Fm-3m Al(110) on F-43m NbFeSb(110) by r2SCAN+rVV10 (remark: this method failed a lab check: work of separation) -> ideal work of separation 2.36 J m-2